First-principles data

HSE06 run on wurtzite-stannite Cu2ZnGeS4, Se incorporated on the S sublattice (SeS) (site 2 of 3), 1 in every 16 substituted finished: lattice constant a = 7.479 Å, lattice constant b = 6.563 Å, lattice constant c = 6.233 Å, mean distance from the doped site to its 4 nearest neighbours = 2.405 Å, change in volume per atom = 0.989 %